DFT results

At the DFT-r2SCAN level, orthorhombic CaMgS2 in Pmma shows a ΔHf of -2.04 eV/atom. At the DFT-r2SCAN level, Sc2NiAs in Cmcm shows a ΔHf of -0.92 eV/atom. According to evGW0 from r2SCAN, cubic GaIrLiTa in F-43m has a smallest direct gap from eigenvalue self-consistent GW0 of 1.97 eV. At the r2SCAN+rVV10 level, the (1 1 0) CaC2-type C2La surface shows a work function of 2.26 eV. According to DFT-r2SCAN, FeB-type LaSi (elements: metals) (remark: another defect is cheaper) has a minimum swap energy ΔE_swap over pairs of unlike atoms of 5.10 eV. According to DFT-r2SCAN, ScVOs2 in Fm-3m has a ρ of 13.38 g/cm^3, a formation energy ΔEcp relative to the most competing phases of 42 meV atom⁻¹, a crystal binding energy relative to isolated atoms of 6.65 eV/atom and a total density of states (TDOS) at EF of 0.16 per eV per atom. At the DFT-r2SCAN level, chalcopyrite CdGeP2 in I-42d shows a bulk modulus B of 74 GPa. At the DFT-r2SCAN level, trigonal Ir16LiO48Y7 in P31m (remark: the magnetic order is undecided) shows a net magnetic moment μ of 0.03 Bohr magnetons per atom. At the r2SCAN+rVV10 level, monoclinic Ag2GeHgSeTe3 in Cm shows a net magnetic moment μ of 0.00 Bohr magnetons per atom. At the DFT-r2SCAN level, orthorhombic LaNi8PrRu2 in Pmmm (remark: 4f moments left out) shows a net magnetic moment μ of 0.52 Bohr magnetons per atom. At the DFT-HSE06 level, rhombohedral B2EuO6Sn in R-3 shows a calculated direct gap Eg^dir of 1.67 eV. According to DFT-r2SCAN, BeZrN2 in P3m1 has a ρ of 5.00 g/cm^3, a formation energy ΔEcp relative to the most competing phases of 186 meV atom⁻¹ and a crystal binding energy relative to isolated atoms of 6.13 eV/atom.